formula  space group  theory  volume [Å³ per atom]
Ca$_{2}$RuRhN$_{2}$  Pmmm, No. 47  DFT-r2SCAN  16